First-principles data

| formula | space group | case | method | remark | result |
|---|---|---|---|---|---|
| intermetallic WMo2 | P-3m1, No. 164 | under uniaxial strain of +1.2% in the [0001] direction | EAM (force field) | - | energy relative to the unstrained structure 2.276 meV/atom; σ (uniaxial, tension positive) 3.802 GPa |
| cubic barium titanium oxide | - | shear strain of +1.5% between the [001] and [110] directions | rigid-ion Morse (force field) | - | energy relative to the unstrained structure 1.175 meV/atom; σ_shear 1.958 GPa |
| ZrTiCl8 | P2 | +1.5% biaxial strain in the (001) plane | DFT-LDA | - | energy relative to the unstrained structure 0.500 meV/atom; average in-plane stress (tensile positive) 0.648 GPa |
| Ag2LiCl2Br | P3m1 | +3% biaxial strain in the (0001) plane, other dimensions held | PET-MAD-S 1.6+D3(BJ) (machine-learned potential) | - | energy relative to the unstrained structure 9.339 meV/atom; average in-plane stress (tensile positive) 2.267 GPa |
| lead tin oxide (PbSnO2) | - | two-dimensional structure, -1.5% uniaxial strain along the shortest lattice vector | r2SCAN meta-GGA | - | energy relative to the unstrained structure 0.060 meV/atom; uniaxial stress as force per unit width (positive for tension) -0.030 N/m |
| NaNCO | R3m, No. 160 | under uniaxial strain of +2.4% in the [0001] direction | GGA-PBE | - | energy relative to the unstrained structure 1.592 meV/atom; σ (uniaxial, tension positive) 1.759 GPa |
| CoNi3GeSi3 | Pm, No. 6 | shear strain of +4.5% between the [100] and [010] directions | MACE-MPA-0 (machine-learned potential) | - | energy relative to the unstrained structure 9.528 meV/atom; σ_shear 5.487 GPa |
| Pb4SeSTe2 | P4/mmm | +4.5% shear strain between [001] and [110] | WC | - | energy relative to the unstrained structure 2.902 meV/atom; σ_shear 0.659 GPa |
| copper indium gold sulfide (Cu6InAuS4) | R-3, No. 148 | (10-10) in-plane biaxial strain of -0.5% | GGA-PBEsol | doubtful: the cells may differ in a second way, such as a distortion that only some of them made, so their differences needn't come from the stated change | energy relative to the unstrained structure -0.091 meV/atom; average in-plane stress (tensile positive) -0.095 GPa |
| 1T-hafnium diselenide | P-3m1, No. 164 | ε = -1.5% along [11-20], all other strain components zero | DFT-LDA | - | energy relative to the unstrained structure 2.073 meV/atom; σ (uniaxial, tension positive) -1.783 GPa |
| ordered Ge0.25Si0.75 | P-4m2, No. 115 | (100) in-plane biaxial strain of +1% | Tersoff (force field) | - | energy relative to the unstrained structure 2.460 meV/atom; average in-plane stress (tensile positive) 1.881 GPa |
| bcc iron | Im-3m, No. 229 | ε = +2.25% along [110], all other strain components zero | SCAN | doubtful: it includes the strain energy of another functional's geometry | energy relative to the unstrained structure -6.493 meV/atom |